formula	symmetry	method	result
TiSb2O5	Pbcn	r2SCAN with independent particles and HSE06's gap, at long wavelengths	long-wave birefringence by independent particles 0.027; long-wave refractive index by independent particles 2.41
HOTl	Cmc2_1	HSE06+D3	magnetic moment 0.00 μB/atom